First-principles data

compound, symmetry, theory, remark, ΔE_mix vs. Cmcm K2AuP and Cmcm K2AgP [meV atom⁻¹]
monoclinic K4AgAuP2, C2/m, r2SCAN, doubtful: it includes the strain energy of another functional's geometry, -3.504